Simulation summary

tetragonal Pb2ZnH6 (I4/mmm, no. 139) by DFT-r2SCAN (remark: doubtful: it includes the strain energy of another functional's geometry) => ΔE_f 0.38 eV/atom